- VSi₅C₆ (No. 115), at 7.5 GPa: PBE average DOS within approximately ±0.4 eV of the Fermi level 0.204 states/eV per atom
- SbI3 (P63): r2SCAN+D3(BJ) density 4.791 g cm⁻³, average nearest-neighbor distance 2.802 Å, lattice parameter along the a axis 7.487 Å, unit-cell parameter c 7.175 Å, average distance from the Sb site to its 3 nearest neighbors 2.802 Å [observed: SbI3 (hexagonal, R-3): density 4.917 g/cm³ (290 K)]
- InGa₅P₆ (No. 146): HSE06@PBE calculated VBM–CBM gap 2.0 eV
- PtCu (Pmmn): PBEsol ΔHf -0.1 eV atom⁻¹